{"formula": "low-density a-InGaZnO4 (ρ = 5.53 g/cm³)", "case": "In atom (bonded to 5 O; 3.92 Å from the defect) at an O vacancy (charge 0; the missing O was bonded to 1 In, 1 Ga and 1 Zn; nearest metals Zn at 1.4 Å, Ga at 1.7 Å, In at 1.9 Å, Zn at 2.8 Å and Zn at 3.4 Å)", "xc": "r²SCAN", "remark": "such values missed their lab check, which had only other elements; a learned potential made the glass; the sign means little, as η is near 1", "¹¹⁵In nuclear quadrupole coupling constant (C_Q) [MHz]": 249, "asymmetry parameter of the nuclear quadrupole interaction": 0.91}